Simulation summary

We ran r²SCAN+rVV10 on a single Si adatom on bare C54-TiSi2(001) (remark: not checked against measurements; the thin slab distorts; the surface is metastable, as it has a lower form) and found that its adatom adsorption energy E_ads (gas-phase atom as zero, negative if bound) is -5.288 eV.

When oxygen vacancy (V_O) in amorphous indium gallium zinc oxide with In:Ga:Zn = 2:3:1 (174-atom model no. 1) is calculated with DFT-r2SCAN (remark: a learned potential made the glass; not checked against measurements), the average energy across every O site after local relaxation only, relative to the most stable form found, +2 charge state is 2.03 eV and the width (σ) of the energy distribution over all O sites, q = +2, each only locally relaxed is 0.85 eV.

When the band of the O-H stretch of hydrogen-bonded OH bonded to two Al (the 2nd highest in wavenumber of 4 such; 3 modes per cell) at the reacting site before the step O-H* + O-MoF5* → (O)2MoF4* + HF (earlier: MoF6 binds at O-H and loses F as HF) on hydroxylated alpha-Al₂O₃ (0001) carrying 15.3 × 10¹⁴ bridging OH/cm² (A_cell = 1.4 nm²) is calculated with r²SCAN+rVV10 (remark: not checked against measurements), the absolute IR intensity A per cell (E-field perpendicular to the surface) is 81 km/mol.

We ran r²SCAN+rVV10 on the reaction HfCp2Me2 → C12H15Hf* + H* (by C-H scission; HfCp2Me2 = bis(cyclopentadienyl)dimethylhafnium) on clean (0001) facet of Ru (slab cell with a surface area of 1.01 nm²) (remark: not checked against measurements) and found that its energy change of reaction from isolated reactants to adsorbed products is -2.28 eV.